DFT results

1. α-cristobalite SiO2(101) surface with 4.9 single silanol groups per nm², band of the O-H stretch of weakly hydrogen-bonded OH bonded to Si (the 3rd highest in wavenumber of 3 such; one mode per cell) at the reacting site after the step O-H* + HfI4 → O-HfI3* + HI, in-plane cell area of 1.6 nm²: PBEsol (remark: not checked against measurements; the product may have lower forms) IIR per cell (E ⊥ surface) 130 km/mol